Within transition-state theory with Eckart tunneling on r2SCAN-D4//ωB97X-D3(BJ) (ωB97X-V for some structures), the gas-phase reaction MoO2Br2 + Si(NH2)4 → MoO2(NH2)Br + SiBr(NH2)3 (second reactant: a molecular model of an amino group; surface modeled: silicon nitride) (remark: not checked against measurements; the pair has a much lower bound form, so the molecule may stay on the site instead; another of the model's groups binds in the highest saddle, which may lie too low; a lower saddle may exist; overstated, as the saddle lies below the reactants) is found to have a log10 k_HPL at 100 °C (k in cm³/molecule/s) of -16.9, a log10 k_HPL at 200 °C (k in cm³/molecule/s) of -16.9, a log10 k_HPL at 300 °C (k in cm³/molecule/s) of -16.8 and a log10 k_HPL at 400 °C (k in cm³/molecule/s) of -16.8.
Within ωB97M-V//r2SCAN+rVV10, the reaction NH3(g) + C2H5* → NH2* + C2H6(g) (exchange with a surface group; the molecule's H atom bonds to the surface group's C atom, and the rest of the molecule stays on the surface) at a surface Ga atom on H/GaN(0001), with the reaction site excluded from the H coverage (H coverage of 3/4 monolayer, adjacent Ga-H group, surface supercell of 1.05 nm²) (remark: not checked against measurements; the barrier may be largely the molecule's release from another site) is found to have a barrier height referenced to the adsorbed state of 1.76 eV, a relative energy of the transition state (zero = separated reactants) of -0.19 eV and an Eb,rev referenced to the adsorbed products of 0.49 eV.
Manganese in an interstitial position in rhombohedral Sb₂Te₃ (#166) (chemical potentials referenced to the elemental phases) was studied in rev-vdW-DF2 with HSE06 band edges (remark: an unsure finite-size correction; a lower state may be missing; not checked against measurements), where its defect formation energy with EF halfway between the VBM and CBM equals 0.81 eV and its most stable charge state with the Fermi level at midgap equals 2 e.
Rhodium at the hafnium position in baddeleyite-type HfO₂ (charge -2, spin 1/2, about C1 symmetry, nucleus: Rh with 5 O at 2.02 to 2.20 Å, part of the defect and with the most spin) was studied in HSE06, where its Voronoi atomic spin population ρ equals 0.817 electrons, its integrated s spin density inside the atomic PAW sphere equals 0.005 electrons, its local p-channel spin population (PAW-sphere projection) equals 0.002 electrons and its d contribution to the site's PAW-sphere spin magnetisation equals 0.784 electrons.
Within r2SCAN+rVV10 on rev-vdW-DF2 geometries, an ordered monolayer of the thiol C11H25NS (R-SH → RS* + ½ H2, R = 11-aminoundecyl) on bare Al(111) substrate (1-molecule cell, 3.63 molecules/nm²) (remark: not checked against measurements) is found to have a bare-substrate work function of 4.17 eV.
Within binary-encounter-Bethe (BEB) theory on Hartree-Fock orbitals with an ωB97M-V threshold, gaseous Co(CO)2(NO)(N2) (name: dicarbonyl(dinitrogen)(nitrosyl)cobalt) (remark: not checked against measurements; its ionization threshold is unsure; spin-contaminated) is found to have a Maxwellian-averaged ionization rate coefficient at an electron temperature of 2 eV of 3.5e-16 m³/s and a Maxwellian-averaged ionization rate coefficient at an electron temperature of 3 eV of 2.1e-15 m³/s.
Pd on Ga's site in zinc-blende GaAs (F-43m) (charge 0, spin 3/2, about Td symmetry, nucleus: As with 4 Ga at 2.45 to 2.46 Å, 6.18 Å from the atom with the most spin, mean of 12 alike) was studied in DD-PBE0 on HSE06 geometries (remark: the ground state is unsure), where its quadrupole coupling constant e²qQ/h of ⁷⁵As equals 5.94 MHz and its Voronoi atomic spin population ρ equals 0.033 electrons.
Within G0W0@ωB97X-D3(BJ)//ωB97X-D3(BJ), gaseous GeCl2(thf) (name: dichloro(tetrahydrofuran)germanium) is found to have a binding energy of occupied level 7, counted from the highest, with levels of like energy grouped of 12.4 eV, a binding energy of occupied level 8, counted from the highest, with levels of like energy grouped of 13.1 eV, a binding energy of occupied level 9, counted from the highest, with levels of like energy grouped of 13.1 eV, a binding energy of occupied level 10, counted from the highest, with levels of like energy grouped of 13.5 eV, a binding energy of occupied level 11, counted from the highest, with levels of like energy grouped of 13.7 eV and a binding energy of occupied level 12, counted from the highest, with levels of like energy grouped of 15.0 eV.
an O3≡Si• dangling bond near the SiO₂/Si₀.₇₅Ge₀.₂₅(001) interface, with the Si₀.₇₅Ge₀.₂₅ pseudomorphically strained to Si (3.6 Å into the amorphous SiO2 from interface 2, total charge 0, reaction: Si• + H2S → Si-SH + H) was studied in r2SCAN + harmonic transition-state theory (remark: one path at one site in one model; only H's modes are counted, with one too many at the saddle; no tunnelling; not checked against measurements), where its KIE (kH/kD) of the reverse reaction at 125 °C equals 0.9 and its KIE (kH/kD) of the reverse reaction at 400 °C equals 1.0.
Within r2SCAN+rVV10, a free-standing (001) film of 6 cation layers cut from monoclinic (P21/c) HfO2 (2×1 cell, bare, doped with 1 Mg for Hf and 1 O vacancy per 53 Å² cell, dopants in the second cation layer) (remark: not checked against measurements) is found to have a Mg solution energy with rocksalt MgO as source and monoclinic HfO₂ as sink of 1.177 eV per Mg and a change in vacuum-level offset upon doping (face nearer the dopants minus far face) of 0.53 eV.
Within r2SCAN, an O atom (bonded to 1 Ga and 2 Zn; to 1 Ga and 3 Zn without the defect; 2.76 Å from the defect) at an O vacancy (charge +2; the missing O was bonded to 4 Zn; nearest metals Zn at 2.4 Å, Zn at 2.5 Å, Zn at 2.7 Å, Zn at 2.8 Å and Zn at 3.2 Å) in gallium zinc oxide (amorphous, 1 Ga per 2 Zn) (remark: not checked against measurements; a learned potential made the glass; without the cell's charged background, about 0.2 eV higher per unit of positive charge; with the core hole its sign may differ) is found to have an O 1s binding energy shift without final-state effects, relative to the O average in the defect-free film of 0.04 eV and an O 1s binding energy shift without final-state effects, relative to the same atom in the absence of the defect of 0.07 eV.
A Zn atom (bonded to 5 O; 3.75 Å from the defect) at an O vacancy with one H 2.3 Å away (charge -1; as H on metal; the missing O was bonded to 3 In and 1 Ga; the metals nearest to the vacant site are In at 1.9 Å, In at 1.9 Å, Ga at 2.1 Å, In at 2.6 Å and Ga at 3.6 Å) in amorphous form of InGaZnO₄ was studied in r2SCAN (remark: not checked against measurements; a learned potential made the glass; it may ionize in a larger cell; metals trap two of the electrons, and in HSE06 such forms are almost never as stable as charge +1; without the cell's charged background, about 0.2 eV higher per unit of positive charge; with the core hole its sign may differ), where its Zn 1s binding energy shift without final-state effects, relative to the Zn average in the defect-free film equals 0.12 eV and its Zn 1s binding energy shift without final-state effects, relative to the same atom in the absence of the defect equals -0.05 eV.
HCOOH(ads) → HCOO(ads) + H(ads) on Rh(211) at a CO precoverage of 9.4 nm⁻² (supercell area of 1.07 nm²) was studied in rev-vdW-DF2, where its breaking O-H bond distance at the TS equals 2.59 Å, its ν_imag of the transition state (magnitude, slab frozen) equals 53 1/cm, its Bader charge on the adsorbate in the transition state (net) equals -0.57 e and its ZPE(TS) − ZPE(reactant state) equals -0.16 eV.
(Y, V) co-doped rutile TiO₂ with 1 Y and 1 V on Ti sites in 16 formula units (lowest-energy arrangement identified, zero stress, space group Cm (No. 8)) was studied in PBEsol (remark: not checked against measurements; the rutile cell can't hold a distortion that may lower it; its symmetry isn't settled), where its computed energy gap equals 1.8 eV.
Within RPBE, the Si vacancy on Fe₂P-structured Pd₂Si(112̄0) with Pd termination (unreconstructed, termination with the lowest surface energy) (remark: the same calculation in r2SCAN missed its lab check on pure metals' adatoms; its lowest form is Pd vacancy plus Pd on Si's site; a lower path may exist; this ideal face wouldn't be stable in equilibrium; the crystal distorts easily, so it may depend on the cell) is found to have a migration energy Em for motion along [001] of 0.49 eV, a Q∥ (E_f + Em) for diffusion parallel to [001], stoichiometric crystal at 300 °C of 1.31 eV, a migration energy in the [001] direction referenced to the lowest metastable state on the path of 0.35 eV, an energy difference ΔE (saddle point minus unreconstructed defect) for the [001] migration path of 0.45 eV, a migration barrier perpendicular to [001] of 1.04 eV and a diffusion activation energy Q = E_f + Em across [001], stoichiometric crystal at 300 °C of 1.85 eV.
CH₃N(CH₃)CH₂C(CH₃)O on the (101) face of Al/Cu-terminated θ-CuAl₂ was studied in detailed balance with unit sticking on r2SCAN+rVV10//rev-vdW-DF2 (remark: the same calculation in rev-vdW-DF2 missed its lab check on binding energies), where its log₁₀ of the desorption rate coefficient in s⁻¹ at 200 °C equals -4.5, its log₁₀ of the desorption rate coefficient in s⁻¹ at 300 °C equals -0.2 and its log₁₀ of the desorption rate coefficient in s⁻¹ at 400 °C equals 2.8.
Within transition-state theory on r2SCAN+rVV10, the etch step CCl4(g) → CCl3 (near the surface, with no covalent bond to it) + Cl (on 1 Ga) (CCl4 breaking its C-Cl bond) on clean GaP(110) (1.25 nm² supercell) (remark: not checked against measurements) is found to have a log10 of the pseudo-first-order rate constant in s⁻¹ per free site, from the gas at 1 Torr and 25 °C of 1.5, a log10 of the pseudo-first-order rate constant in s⁻¹ per free site, from the gas at 1 Torr and 250 °C of 1.9, a log10 of the pseudo-first-order rate constant in s⁻¹ per free site, from the gas at 1 Torr and 600 °C of 2.3, a log10 of the kinetic constant in s⁻¹ for the adsorbed molecule passing over the barrier at 25 °C of 5.2, a log10 of the kinetic constant in s⁻¹ for the adsorbed molecule passing over the barrier at 250 °C of 8.5 and a log10 of the kinetic constant in s⁻¹ for the adsorbed molecule passing over the barrier at 600 °C of 10.3.
Within PBEsol on r2SCAN geometries, lanthanum interstitial in amorphous TiB₂ (atom relaxed after insertion at the largest voids, unweighted mean over sites) (remark: not checked against measurements; a learned potential made the glass; the glass settled further at some sites) is found to have an E_sol vs. bulk La of 0.39 eV.
Within PBEsol, interstitial Br in rhombohedral LaAlO3 (R-3c) (in the lowest form on its migration path) (remark: rough, as the host's stress is far from linear; a rival form or path lies close; depends on the cell's size; not checked against measurements) is found to have an Ω_rel for q = +1 with EF at the valence-band maximum of 32.8 Å^3 and a relaxation volume for q = +1, EF at the CBM of 31.6 Å^3.
Tungsten in an interstitial position in α-Al₂O₃ (spin state with total moment 1 μB for defect charge -1 and 0 μB for defect charge -2) was studied in r2SCAN (remark: one charge is never the lowest (negative U); this method missed its lab check), where its (−1/−2) CTL above the VBM equals 6.12 eV and its (−1/−2) CTL below the CBM equals 1.03 eV.
Within ωB97M-V/SMD//B3LYP-D4 with no outer waters, the neutral complex [La(C₂O₄)(OH)(H₂O)₅] in water (distorted dodecahedral, singlet, ligand bound by 2 carboxyl O; ligand, in any protonation state: oxalate) is found to have a La–ligand Wiberg bond order (carboxyl O donor) of 0.34, a Wiberg bond order of the La–hydroxide bond of 0.51, a La–Ow Wiberg bond index (min) of 0.16 and a maximum La–OH₂ Wiberg bond index of 0.24.
zinc at the coincidence-lattice interface between the (001) faces of W and TiN (solute coverage 1 atom per 0.80 nm², 8:9 coincidence cell, 45° rotation, TiN strained -0.2% and -0.2%) was studied in r2SCAN (remark: this method missed its lab check; an idealized interface, with no sites tried inside the TiN), where its Rice-Wang embrittlement energy per solute atom, signed negative for embrittlers and positive for cohesion enhancers, solute ending up on the W fracture surface equals -0.95 eV and its solute-induced change in work of separation, with the solute on the W side after fracture equals -0.19 J/m².
Within r2SCAN+rVV10, Ruddlesden-Popper Sr₄Ti₃O₁₀ with 2 Sr replaced by Pb per 2 formula units (lowest-energy configuration found, relaxed to zero stress, space group P1̄) (remark: not checked against measurements) is found to have an O-projected weight of the valence band edge of 0.68, a Pb-projected weight of the valence band edge of 0.28 and a Ti character of the CBM of 0.95.
the fcc Ir(111) / about 10 Å of melt-quenched Ti3SiN4 / fcc Ir(111) junction (the lowest in energy of 3 small samples, listed from the bottom up, close-packed rows parallel, the two leads aligned) was studied in PBEsol + Landauer transport (remark: the same calculation in r2SCAN missed its lab check on sharp joins of pure metals; a learned potential made the glass; the film has at least partly crystallized), where its area-normalized resistance equals 10.2 fΩ m², its mean reflection coefficient for electrons equals 95.1 % and its G/A (Landauer) equals 0.09364 ×10¹⁵ S/m².